wurtzite ZnO with Mg on 66.7% of the cation sites, (0001) film at -1% biaxial strain, one quasi-random Mg32Zn16O48 cell, single domain by DFT-PBEsol (remark: not checked against measurements) → piezoelectric constant e33 1.41 C/m², piezoelectric constant e31 -0.68 C/m², piezoelectric constant e15 -0.48 C/m², piezoelectric constant e31,f of a clamped film -1.45 C/m²
wurtzite AlN co-doped with Ca (8.33% of cation sites) and Hf (8.33% of cation sites), film orientation (0001), -2% biaxial strain, single quasi-random Al₄₀Ca₄Hf₄N₄₈ supercell, mono-domain by DFT-PBEsol (remark: not checked against measurements) → piezoelectric constant e33 1.34 C/m², piezoelectric constant e31 -0.74 C/m², piezoelectric constant e15 -0.52 C/m², piezoelectric constant e31,f of a clamped film -1.25 C/m²
Gd,Sc-codoped polar orthorhombic (Pca2_1) HfO₂ with Gd on 6.25% and Sc on 6.25% of the cation sites and compensating vacancies on 3.12% of the O sites, zero external stress, one Hf₂₈Gd₂Sc₂O₆₂ SQS supercell, one domain, index 1 for the long axis and 3 for the polar axis, pointing along P relative to fluorite by r2SCAN+rVV10 (remark: not checked against measurements) → piezoelectric constant e33 -1.16 C/m², piezoelectric constant e31 -0.97 C/m², piezoelectric constant e32 -1.27 C/m², piezoelectric constant e15 -0.07 C/m², piezoelectric constant e24 0.59 C/m²
wurtzite AlN co-doped with Zn (8.33% of cation sites) and Zr (8.33% of cation sites), film orientation (0001), +2% biaxial strain, single quasi-random Al₄₀Zn₄Zr₄N₄₈ supercell, mono-domain by DFT (LDA) (remark: not checked against measurements) → piezoelectric constant e33 2.47 C/m², piezoelectric constant e31 -0.61 C/m², piezoelectric constant e15 -0.23 C/m², piezoelectric constant e31,f of a clamped film -1.78 C/m²
polar o-Hf₀.₅Zr₀.₅O₂ with 3.12% of the cations replaced by Ba and 1.56% of the O sites left vacant as compensation, (111) layer strained biaxially by +1%, random alloy modelled by a single Zr₁₆Hf₁₅BaO₆₃ SQS, no domain walls, long axis as 1 and polarization direction as 3, fluorite taken as the nonpolar reference by DFT (r2SCAN) (remark: not checked against measurements) → piezoelectric constant e33 -1.33 C/m², piezoelectric constant e31 -2.28 C/m², piezoelectric constant e32 -1.84 C/m², piezoelectric constant e15 -0.42 C/m², piezoelectric constant e24 0.56 C/m²
wurtzite AlN co-doped with Zn (8.33% of cation sites) and Si (8.33% of cation sites), film orientation (0001), -2% biaxial strain, single quasi-random Al₄₀Zn₄Si₄N₄₈ supercell, mono-domain by DFT (LDA) (remark: not checked against measurements) → piezoelectric constant e33 1.19 C/m², piezoelectric constant e31 -0.76 C/m², piezoelectric constant e15 -0.50 C/m², piezoelectric constant e31,f of a clamped film -1.09 C/m²
wurtzite GaN co-doped with Ca (16.7% of cation sites) and Nb (8.33% of cation sites), fully relaxed, single Ga₃₆Ca₈Nb₄N₄₈ SQS, single domain by DFT-PBEsol (remark: not checked against measurements) → piezoelectric constant e33 1.07 C/m², piezoelectric constant e31 -0.42 C/m², piezoelectric constant e15 -0.30 C/m², piezoelectric constant e31,f of a clamped film -0.88 C/m²
polar o-Hf₀.₅Zr₀.₅O₂ with 6.25% of the cations replaced by Ga and 1.56% of the O sites left vacant as compensation, (001) layer strained biaxially by +1%, random alloy modelled by a single Hf₁₅Zr₁₅Ga₂O₆₃ SQS, no domain walls, long axis as 1 and polarization direction as 3, fluorite taken as the nonpolar reference by r2SCAN+rVV10 (remark: not checked against measurements) → piezoelectric constant e33 -1.54 C/m², piezoelectric constant e31 -2.09 C/m², piezoelectric constant e32 -1.65 C/m², piezoelectric constant e15 -0.37 C/m², piezoelectric constant e24 0.81 C/m²
wurtzite GaN with Ca on 4.17% of the cation sites and Zr on 4.17% of the cation sites, stress-free, one quasi-random Ga44Ca2Zr2N48 cell, single domain by hybrid DFT (HSE06) (remark: not checked against measurements) → piezoelectric constant e33 0.99 C/m², piezoelectric constant e31 -0.44 C/m², piezoelectric constant e15 -0.29 C/m², piezoelectric constant e31,f of a clamped film -0.74 C/m²
wurtzite AlN with B on 8.33% of the cation sites, with the dopants filling adjacent basal planes in turn, stress-free, Al44B4N48 cell, single domain by r2SCAN+rVV10 (remark: not checked against measurements) → piezoelectric constant e33 1.51 C/m², piezoelectric constant e31 -0.53 C/m², piezoelectric constant e15 -0.24 C/m², piezoelectric constant e31,f of a clamped film -0.95 C/m²
Y-doped ferroelectric orthorhombic ZrO₂ (Pca2_1) with 12.5% of the cations substituted, the dopants clustered on neighboring sites and charge-compensating vacancies on 3.12% of the O sites, 0 GPa, relaxed Zr₂₈Y₄O₆₂ supercell, single domain, 1-axis on the long axis, 3-axis on the polarization vector as defined from cubic fluorite by DFT-PBEsol (remark: not checked against measurements; the polar phase is strongly distorted) → piezoelectric constant e33 -0.14 C/m², piezoelectric constant e31 -0.17 C/m², piezoelectric constant e32 -0.88 C/m², piezoelectric constant e15 0.20 C/m², piezoelectric constant e24 0.88 C/m²
polar orthorhombic (Pca21) HfO2 with Ce on 37.5% of the cation sites, stress-free, one quasi-random Hf20Ce12O64 cell, single domain, axis 1 the long one and 3 along the polarization as counted from fluorite by r2SCAN+rVV10 (remark: not checked against measurements; the polar phase is strongly distorted; functionals disagree widely) → piezoelectric constant e33 0.87 C/m²